Simulation summary

1. LaIrGa6 [P4/mmm]: r2SCAN intensity reflection coefficient at 450 nm 54 %, intensity reflection coefficient at 550 nm 53 %, intensity reflection coefficient at 633 nm 56 %, intensity reflection coefficient at 650 nm 57 %
2. CrNb₂O₆ [C2/c, no. 15]: r2SCAN+U average electron effective mass 1.80 m_0
3. La2MgRu [Cmcm]: r2SCAN+rVV10 imaginary part of the interband dielectric function at 3 eV 13, imaginary part of the interband dielectric function at 5 eV 6.0
4. Na₂TlYCl₆ [R3̄, no. 148]: r2SCAN+rVV10 cell volume per atom 29.2 Å^3/atom
5. Rb₆TiF₁₂ [R3̄, no. 148]: r2SCAN first-neighbor distance r(Ti–F) 1.88 Å, distance between nearest fluorine atoms 2.36 Å, first-neighbor distance r(Rb–F) 2.71 Å
6. C10H9CuN3O6PV [P-1]: r2SCAN+rVV10 VB effective density of states at room temperature 2.3e+20 cm⁻³, energy separation to the next valence band of the same spin 0.13 eV, energy distance to the opposite-spin VBM 0.04 eV
7. Cu₂AlSeS₂ [Cc, no. 9]: r2SCAN elastic constant C11 126 GPa, elastic constant C12 61.3 GPa, elastic constant C13 56.7 GPa, elastic constant C22 131 GPa, elastic constant C23 51.9 GPa, elastic constant C33 137 GPa
8. Ta2PdS5 [C2/m]: r2SCAN ⟨ε_2^inter⟩ (800–2500 nm) 12